DFT results

atomic S on the Al-terminated γ-TiAl(110) surface, indices of the four-atom cell, 1.5 S atoms/nm², most stable site
functional: rev-vdW-DF2
maximal displacement magnitude among host atoms: 0.23 Å
host-lattice distortion energy E_dist: 0.23 eV